First-principles data

CdI2-type hafnium disulfide, +1% [1-100] uniaxial strain by r²SCAN+D3(BJ) → energy relative to the unstrained structure 0.931 meV per atom, uniaxial stress (tension positive) 1.446 GPa
RbGaO2 [I-42d, no. 122] by evGW0@PBEsol → calculated minimum direct energy gap 5.514 eV
ordered LaAg3Al0.5Ga1.5 [P-6m2, no. 187] by DFT (r2SCAN) (remark: without LO-TO splitting) → highest-frequency Γ mode without LO–TO splitting 273 1/cm
NaAlS2 [R3m, no. 160] by DFT (r2SCAN) → mean κ_lat (T = 300 K) 6.013 W/(m K), κ_L perpendicular to c at 300 K 7.566 W/(m K), c-axis lattice thermal conductivity at 300 K 2.906 W/(m K), Tr(κ_L)/3 at 300 K with zero isotopic mass variance 6.038 W/(m K)
YScV2O8 [I-4, no. 82], +0.75% isotropic strain within the (001) plane by DD-r²SCANH → calculated minimum direct energy gap 4.682 eV
CrIr3 [Pm-3m, no. 221], -0.75% isotropic strain within the (110) plane by DFT (r2SCAN) → lowest optical-branch frequency at the BZ center (negative for an imaginary mode) 128.6 1/cm
BaCaCdP2 [Cmc21] by hybrid DFT (HSE06) → calculated minimum direct energy gap 1.758 eV
Cs2NaIrCl6 [Fm-3m, no. 225] by MACE-MPA-0+D3(BJ) (machine-learned potential) → isotropic Poisson ratio (VRH) 0.253, polycrystalline longitudinal sound velocity 3.277 km s⁻¹, v_t (polycrystal) 1.885 km s⁻¹, θ_D from elastic constants 206.7 K
ordered Sr0.5Ca0.5Se3 [P-4, no. 81] by PET-OMat-S (machine-learned potential) → incompressibility 37 GPa
W2Ti3C5 [P-6m2, no. 187] by r²SCAN+rVV10 → electronic density of states near the Fermi level (within about 0.2 eV) 0.511 states/eV per atom, spin polarization near E_F 27.84 %, largest local magnetic moment (spin contribution) 0.251 μ_B
CsRbH2S2 [Pm] by DFT (PBEsol) → calculated energy band gap 3.02 eV
ordered GaTe0.5Se0.5 [R-3m, no. 166] by PET-OMAD-S (machine-learned potential) → ΔE_f -0.28 eV/atom